Simulation summary

| Formula | Symmetry | Functional | Result | expt. |
|---|---|---|---|---|
| K3BiTe3 | P213, No. 198 | r²SCAN+rVV10 | incompressibility 13 GPa | - |
| Li3NiFe3O8 | R-3m | r²SCAN+U | calculated direct band gap 1.21 eV | - |
| HfRhAu | I4mm, No. 107 | r2SCAN | unscreened plasma energy of the conduction electrons 3.42 eV; lowest principal unscreened plasma frequency 2.74 eV; ħω of the lowest plasmon 11.56 eV; solar absorptance αs (opaque) 53 %; luminous transmittance of a 10 nm thick film 32 %; hyperbolic window width 0.00 eV | - |
| Ce2N2H | P-3m1, No. 164 | HSE06 | max abs(m) in Ce atomic spheres 0.52 μB | - |
| BiNb3O9 | P21/m | GW (G0W0@r²SCAN) | calculated direct band gap 3.57 eV; VBM quasiparticle weight Z 0.75; Z(CBM) 0.78; calculated band gap with SOC 3.52 eV; calculated Eg^dir (with SOC) 3.52 eV | - |
| KMnPuSe3 | Cmcm | r²SCAN+rVV10 | electron density-of-states effective mass 11 mₑ; conduction band effective density of states Nc at 300 K 9.1e+20 per cm³; energy difference from the first conduction band to the next with the same spin 0.00 eV; effective mass (holes) 8.6 mₑ; hole DOS mass mdh 8.3 mₑ; hole effective density of states (Nv) at 300 K 5.9e+20 per cm³ | - |
| Ba2MnPt4Sn3 | P-4m2, No. 115 | r2SCAN | N(EF) including spin-orbit coupling 0.48 per eV per atom | - |
| Ni2RhIr | I-4m2 | r2SCAN | average atomic basin volume of nickel from Bader analysis 9.9 Å^3; average atomic basin volume of rhodium from Bader analysis 13.6 Å^3; average atomic basin volume of iridium from Bader analysis 15.7 Å^3 | - |
| GdInTeSe | R3m, No. 160 | r²SCAN+rVV10 | total magnetic moment per atom 0.00 μ_B/atom | - |
| RaCaMgP2 | Cmc21 | r²SCAN+rVV10 shifted to the HSE06 gap | refractive index along the a axis at 589 nm 3.15; refractive index along the b axis at 589 nm 3.27; refractive index along the c axis at 589 nm 3.18 | - |
| WCo2Ni | P4/mmm, No. 123 | r2SCAN | W 5d electron count per atom (filled states) 5.0; barycentre of the filled part of the W 5d band referenced to the Fermi energy -4.03 eV; Co 3d electron count per atom (filled states) 7.9; barycentre of the filled part of the Co 3d band referenced to the Fermi energy -2.54 eV; Ni 3d electron count per atom (filled states) 8.8; barycentre of the filled part of the Ni 3d band referenced to the Fermi energy -2.67 eV | - |
| Sc6InAs2Te3 | C2/m | r2SCAN | As 4s electron count per atom (filled states) 1.6; barycentre of the filled part of the As 4s band referenced to the Fermi energy -11.47 eV; As 4p electron count per atom (filled states) 4.1; barycentre of the filled part of the As 4p band referenced to the Fermi energy -3.37 eV; Te 5s electron count per atom (filled states) 1.7; barycentre of the filled part of the Te 5s band referenced to the Fermi energy -12.39 eV | - |
| Ba5B4O10F2 | C2/c, No. 15 | r2SCAN | energy offset between the first and second valence bands 0.00 eV | - |
| ordered CoSe1.5S0.5 | C2/m, No. 12 | r²SCAN+rVV10 | total magnetic moment per atom 0.00 μ_B/atom | - |
| LiZr2N3 | Immm | r2SCAN | b-axis hole mass mh,b 0.19 mₑ; hole effective mass along a 0.87 mₑ; hole effective mass along c 11 mₑ | - |
| TbNiBC | P4/nmm, No. 129 | r2SCAN | perceptual lightness L* 76; CIE a* -2; b* (CIELAB color) 3; CIELAB chroma 4 | - |
| KPb2NpCl8 | P2/m | HSE06 | calculated direct band gap 3.06 eV | - |
| La6Mg5Sn | Cmmm, No. 65 | r2SCAN | lanthanum 5d density of states at the Fermi energy per eV per lanthanum atom 1.47; lanthanum 4f density of states at the Fermi energy per eV per lanthanum atom 0.12; tin 5s density of states at the Fermi energy per eV per tin atom 0.029; tin 5p density of states at the Fermi energy per eV per tin atom 0.50 | - |
| C3H5N7O2 | Cc, No. 9 | r²SCAN+rVV10 | E_hull 392 meV/atom; energy of cohesion 4.42 eV atom⁻¹; calculated density 1.80 g/cc | - |
| Pt6AuB3 | P1, No. 1 | r2SCAN | R at λ = 450 nm 50 %; R at λ = 550 nm 53 %; R at λ = 633 nm 56 %; R at λ = 650 nm 56 % | - |
| calomel (HgCl) | - | HSE06 | calculated direct band gap 3.93 eV; calculated band gap with SOC 3.32 eV; calculated Eg^dir (with SOC) 3.98 eV | band gap = 3.5 eV |
| Cs2LiIrBr6 | P-3m1, No. 164 | r²SCAN+rVV10 | E_hull 0.0 meV/atom; energy of cohesion 3.34 eV atom⁻¹; calculated density 5.18 g/cc; formation energy with SOC -1.374 eV atom⁻¹ | - |
| Cs6TaP4 | P63mc | r²SCAN+rVV10 | Bader partial charge averaged over Cs sites 0.71 e; Bader partial charge averaged over Ta sites 1.56 e; Bader partial charge averaged over P sites -1.46 e | - |
| NbNi5 | F-43m, No. 216 | r2SCAN | interband imaginary permittivity ε″ at 0.5 eV 80; interband imaginary permittivity ε″ at 0.75 eV 104; interband imaginary permittivity ε″ at 1 eV 80; interband imaginary permittivity ε″ at 1.25 eV 56; interband imaginary permittivity ε″ at 1.5 eV 47; interband imaginary permittivity ε″ at 2 eV 23 | - |